Simulation summary

With HSE06, we obtain for Cd8Se3STe4 (space group P3m1, #156) (remark: doubtful: it includes the strain energy of another functional's geometry) an energy of mixing from Cd2STe and Cd2SeTe in the P3m1 structure of 0.131 meV/atom.